Simulation summary

boron suboxide (space group R-3m), temperature: 300 by r2SCAN => lattice thermal conductivity along [001] at room temperature obtained by solving the BTE with r2SCAN force constants 199.71 W/m·K
Ga3SiCN3 (space group Pmn21), temperature: 300 by r2SCAN => lattice thermal conductivity along [001] at room temperature obtained by solving the BTE with r2SCAN force constants 123.27 W/m·K
Y$_3$CoO$_6$ (space group R-3), temperature: 300 by r2SCAN => lattice thermal conductivity along [001] at room temperature obtained by solving the BTE with r2SCAN force constants 9.26 W/m·K
ZnAlPS (space group Pmn2$_1$), temperature: 300 by r2SCAN => lattice thermal conductivity along [001] at room temperature obtained by solving the BTE with r2SCAN force constants 17.78 W/m·K
In$_4$SnSe$_8$ (space group P-4), temperature: 300, grain: 20 by r2SCAN+rVV10 => lattice thermal conductivity along [001] at room temperature obtained by solving the BTE with r2SCAN force constants 1.30 W/m·K
CdAlSbSe (space group Pmn21), temperature: 300 by r2SCAN+rVV10 => lattice thermal conductivity along [001] at room temperature obtained by solving the BTE with r2SCAN force constants 6.06 W/m·K
CdInSbTe (space group Pca2$_1$), temperature: 300 by r2SCAN+rVV10 => lattice thermal conductivity along [001] at room temperature obtained by solving the BTE with r2SCAN force constants 3.94 W/m·K
ZnIn$_2$SnP$_4$ (space group I-4), temperature: 300 by r2SCAN => lattice thermal conductivity along [001] at room temperature obtained by solving the BTE with r2SCAN force constants 38.75 W/m·K
Zr$_3$GeO$_8$ (space group I-42m), temperature: 300, grain: 1 by r2SCAN => lattice thermal conductivity along [001] at room temperature obtained by solving the BTE with r2SCAN force constants 3.95 W/m·K
ZrSnSe$_4$ (space group P-3m1), temperature: 300 by r2SCAN+rVV10 => lattice thermal conductivity along [001] at room temperature obtained by solving the BTE with r2SCAN force constants 1.29 W/m·K
corundum-type rhodium(III) oxide, temperature: 300, grain: 20 by r2SCAN => lattice thermal conductivity along [001] at room temperature obtained by solving the BTE with r2SCAN force constants 67.10 W/m·K
Rb2Zn3SiP4 (space group Ibam), temperature: 300 by r2SCAN+rVV10 => lattice thermal conductivity along [001] at room temperature obtained by solving the BTE with r2SCAN force constants 1.54 W/m·K
Mg$_2$ZnO$_3$ (space group Immm), temperature: 300 by r2SCAN => lattice thermal conductivity along [001] at room temperature obtained by solving the BTE with r2SCAN force constants 16.51 W/m·K
Al$_2$SiTe (space group Pna2$_1$), temperature: 300 by r2SCAN => lattice thermal conductivity along [001] at room temperature obtained by solving the BTE with r2SCAN force constants 11.35 W/m·K
CdZn$_4$Se$_4$S (space group I-4), temperature: 300 by r2SCAN => lattice thermal conductivity along [001] at room temperature obtained by solving the BTE with r2SCAN force constants 7.30 W/m·K
TlLaF$_4$ (space group Pnma), temperature: 300 by r2SCAN => lattice thermal conductivity along [001] at room temperature obtained by solving the BTE with r2SCAN force constants 0.60 W/m·K